Calculated properties

compound, symmetry, case, theory, E_f [eV atom⁻¹]
Rh3Te, I4/mmm, non-spin-polarized, DFT (r2SCAN), -0.14